Calculated properties

Mg3Ru3Ge2Si (space group P-62m) / DFT (r2SCAN) / Si 3p PDOS per atom integrated over occupied states: 2.9 / band center ε_3p − EF of occupied Si states: -4.35 eV
Co2Ni3Pd (space group R-3m) / DFT (r2SCAN) / magnitude of e²qQ/h at the Pd site: 2.43 MHz / highest Pd NQR frequency: 0.730 MHz